Simulation summary

| Formula | Symmetry | System | Functional | Result |
|---|---|---|---|---|
| Eu3Au7B2 | P63/mmc | - | PBE+U | volume 19.9 Å^3/atom |
| ordered Ba₀.₅Sr₀.₅Hf₀.₅Ti₀.₅O₃ | No. 129 | -2.25% biaxial strain in the (001) plane, other dimensions held | DFT-r2SCAN | calculated E_gap 2.34 eV |
| ZrSiSe | No. 129 | - | r2SCAN+rVV10 | calculated E_gap 0.00 eV |
| AlGaNP | No. 25 | +1% biaxial strain in the (010) plane | DFT-PBE | distance from nitrogen to the furthest atom in its first coordination sphere 2.094 Å |